Simulation summary

According to PBE, the yttrium-decorated Σ5(310) boundary of platinum has a grain-boundary energy γ$_{GB}$ of -0.454 J m-2, a solute segregation energy ΔE$_{seg}$ of -2.11 eV per solute, a grain boundary embrittling potency of -1.39 eV per solute and a weakest-bound solute segregation energy of -2.11 eV.
At the HSE06+D3 level, defect chalcopyrite MgGa$_2$Se$_4$ shows a total magnetic moment per atom of 0.00 μB/atom.
At the HSE06 level, CuAlSeS (Pmc2$_1$) shows a calculated bandgap energy of 2.67 eV.
At the r2SCAN+rVV10 level, EuPb$_2$Bi$_2$ (P$\bar{3}$m1) shows a crystal density of 8.99 g cm⁻³, a cohesive energy of 3.13 eV per atom and a density of states at the Fermi level of 0.142 per eV per atom.
According to r2SCAN+rVV10, against HSE06's band edges, $\mathrm{H_{i}}$ in NaLaPo$_2$ (R$\bar{3}$m) has a position of the defect's donor level below E$_{CBM}$ of 1.17 eV, an acceptor level of interstitial hydrogen above the valence-band maximum of 0.55 eV and an ionisation energy of the defect's deepest level with respect to the closer band edge of 0.55 eV.
At the r2SCAN level, ScB$_6$S$_4$ (R$\bar{3}$) shows a shear modulus G of 70 GPa and a Young's modulus of 172 GPa.
At the r2SCAN level, ZnBeO2 (I-42d) shows a calculated bandgap energy of 3.35 eV.
At the r2SCAN level, Rb$_4$TiO$_4$ (P$\bar{4}$2$_1$c) shows a formation enthalpy of -2.18 eV per atom.
At the r2SCAN level, KBaFe$_2$O$_6$ (R$\bar{3}$m) shows a largest local moment of 3.73 μ_B, a saturation magnetisation μ_0M_s of 0.00 T and an energy gain of the FM state over the most stable alternative spin configuration of -37 meV per magnetic atom.
At the PBE electron-phonon scattering with PBE bands corrected to HSE06, in an energy-diffusion equation level, 10 um 3C-GaN with 7E15/cm3 doping shows an electron drift velocity at the onset of breakdown of 1.10 10⁷ cm/s.
At the r2SCAN+U, scaled to measurement level, CaHf(BO3)2 (R-3) shows a Mn²⁺ emission energy (r2SCAN+U) of 2.27 eV.
At the HSE06 level, CoAl3O6 (R3) shows a calculated E$_g$^dir of 4.82 eV.
At the r2SCAN+rVV10 level, 2H-GaP shows a total magnetic moment per atom of 0.00 μB/atom.
According to r2SCAN, FeNiSi (Pnma) has a crystal density of 6.93 g cm⁻³, an energy relative to competing phases of 32 meV/atom, a cohesive energy of 5.02 eV per atom and a density of states at the Fermi level of 0.33 per eV per atom.
At the r2SCAN+rVV10 level, CsNbB$_2$O$_6$ (Pmn2$_1$) shows a formation enthalpy of -2.75 eV per atom.
At the VASP (PBEsol with hybrid band edges) level, Ta-doped WS$_2$ (10^20.6 cm⁻³) grown at 900 °C with an anion share of 0.6 (remark: an upper limit) shows a log10 of the compensating charge concentration in cm⁻³ of 12.